Calculated properties

When hexagonal NiTaAs2 in P63/mmc is calculated with r²SCAN, the density is 10.28 g/cm³, the energy above competing phases is 23 meV/atom, the cohesive energy is 5.04 eV/atom and the states at Fermi level is 0.43 per eV per atom.
When RbKTi4W10Bi2 in P4/nmm is calculated with r2SCAN+rVV10, the density is 11.28 g/cm³, the energy above competing phases is 69 meV/atom, the cohesive energy is 6.25 eV/atom and the states at Fermi level is 0.39 per eV per atom.
We ran r²SCAN on tetragonal Zn3Ru in I4/mmm and found that its density is 9.11 g/cm³, its cohesive energy is 2.79 eV/atom and its states at Fermi level is 0.393 per eV per atom.
When cubic Al2PdSc3 in Fd-3m is calculated with r²SCAN, the density is 4.25 g/cm³, the energy above competing phases is 15 meV/atom, the cohesive energy is 4.52 eV/atom and the states at Fermi level is 0.71 per eV per atom.
We ran r²SCAN on monoclinic Be2Ge2As3P in C2 and found that its density is 4.54 g/cm³, its energy above competing phases is 3 meV/atom and its cohesive energy is 3.68 eV/atom.
We ran r²SCAN on TaMo2Ga2B4 in Pmma and found that its density is 9.52 g/cm³, its energy above competing phases is 41 meV/atom, its cohesive energy is 5.97 eV/atom and its states at Fermi level is 0.24 per eV per atom.
We ran r²SCAN on orthorhombic IrRu2V in Cmcm and found that its density is 13.63 g/cm³, its energy above competing phases is 13 meV/atom, its cohesive energy is 6.40 eV/atom and its states at Fermi level is 0.86 per eV per atom.
When tetragonal CdBaTe2 in I4/mcm is calculated with r2SCAN+rVV10, the density is 6.34 g/cm³, the energy above competing phases is 26 meV/atom and the cohesive energy is 3.44 eV/atom.
We ran r²SCAN on monoclinic ScBeZnMgNaSe5 in Pm and found that its density is 4.35 g/cm³, its energy above competing phases is 48 meV/atom and its cohesive energy is 3.81 eV/atom.
We ran r2SCAN+rVV10 on orthorhombic GaZr6CsSi9Te2 in Pmm2 and found that its density is 5.56 g/cm³, its cohesive energy is 5.42 eV/atom and its states at Fermi level is 0.179 per eV per atom.
We ran GGA-PBEsol on tetragonal AlZnTi2 in P4/mmm and found that its density is 5.11 g/cm³, its energy above competing phases is -2 meV/atom and its states at Fermi level is 0.92 per eV per atom.
We ran r²SCAN on Hf2ZrC2N in P4/nmm and found that its density is 10.88 g/cm³, its energy above competing phases is 18 meV/atom, its cohesive energy is 7.83 eV/atom and its states at Fermi level is 0.21 per eV per atom.
When K2CuV2O8 in P21212 is calculated with r2SCAN+U, the density is 3.05 g/cm³ and the energy above competing phases is 142 meV/atom.
When Hf5PbSnB8 in P3m1 is calculated with r²SCAN, the density is 11.37 g/cm³, the cohesive energy is 6.68 eV/atom and the states at Fermi level is 0.182 per eV per atom.
When orthorhombic Nb14LiO15 in Pmmm is calculated with r²SCAN, the density is 6.93 g/cm³, the energy above competing phases is 65 meV/atom, the cohesive energy is 6.68 eV/atom and the states at Fermi level is 0.33 per eV per atom.
We ran r2SCAN+rVV10 on hexagonal Cu3Se2S in P63/mmc and found that its density is 5.73 g/cm³, its energy above competing phases is -3 meV/atom, its cohesive energy is 3.71 eV/atom and its states at Fermi level is 0.30 per eV per atom.
We ran r²SCAN on cubic TaTi7C8 in Fm-3m and found that its density is 6.19 g/cm³, its energy above competing phases is -2 meV/atom, its cohesive energy is 7.33 eV/atom and its states at Fermi level is 0.17 per eV per atom.
When orthorhombic GeWO4 in Pnna is calculated with r²SCAN, the density is 6.75 g/cm³, the energy above competing phases is 77 meV/atom and the cohesive energy is 5.80 eV/atom.
When orthorhombic Ga2Co3Ge2 in Cmmm is calculated with r²SCAN, the density is 8.48 g/cm³, the energy above competing phases is 117 meV/atom, the cohesive energy is 3.98 eV/atom and the states at Fermi level is 0.33 per eV per atom.
We ran r²SCAN on Bi4Ti9O18 in P-1 and found that its density is 5.38 g/cm³, its energy above competing phases is 76 meV/atom, its cohesive energy is 6.13 eV/atom and its states at Fermi level is 0.14 per eV per atom.
We ran r2SCAN+rVV10 on rhombohedral HfMgI3Cl3 in R3 and found that its density is 4.41 g/cm³, its energy above competing phases is 40 meV/atom and its cohesive energy is 3.72 eV/atom.
We ran r2SCAN+rVV10 on tetragonal Re2La5Si2Sb2O3Br in P4/nmm and found that its density is 7.62 g/cm³, its energy above competing phases is 69 meV/atom, its cohesive energy is 6.16 eV/atom and its states at Fermi level is 0.44 per eV per atom.
When rhombohedral ZrPbBa2O6 in R-3 is calculated with r²SCAN, the density is 7.29 g/cm³, the energy above competing phases is -5 meV/atom and the cohesive energy is 5.71 eV/atom.
When VMnCo3Si in R3m is calculated with r²SCAN, the density is 7.20 g/cm³, the energy above competing phases is 116 meV/atom, the cohesive energy is 4.73 eV/atom and the states at Fermi level is 0.79 per eV per atom.